sapphire (Al$_2$O$_3$), cobalt-for-aluminum substitution (CoAl), charge state -1, 3 unpaired electrons | r2SCAN + T-matrix (remark: not checked against measurements; the defect's scattering is probably a little low; a charged defect's resonance can depend on the cell's size; leaves out scattering by the defect's spin or reorientation) | lowest frequency of resonant phonon scattering, identified from phase shifts, sharp or broad 5.5 THz
cubic AsB (F$\bar{4}$3m), gallium-for-boron substitution (GaB), neutral charge state | PBEsol (partly with r2SCAN force constants) + T-matrix (remark: not checked against measurements) | lowest frequency of resonant phonon scattering, identified from phase shifts, sharp or broad 3.5 THz
3C-SiC (F-43m), Mn on C's site, charge +1, 2 unpaired electrons, Mn relaxed off the site, like an interstitial beside a vacancy | PBEsol (partly with r2SCAN force constants) + T-matrix (remark: not checked against measurements; the defect's scattering is probably a little low; a charged defect's resonance can depend on the cell's size; leaves out scattering by the defect's spin or reorientation; from a small supercell, whose images affect the defect strongly) | lowest frequency of resonant phonon scattering, identified from phase shifts, sharp or broad 3.5 THz
SeZn, hydrogen-for-selenium substitution (HSe), q = +1, H displaced from the lattice site after relaxation | PBEsol (partly with r2SCAN force constants) + T-matrix (remark: not checked against measurements; the defect's scattering is probably a little low; a charged defect's resonance can depend on the cell's size) | lowest frequency of resonant phonon scattering, identified from phase shifts, sharp or broad 2.2 THz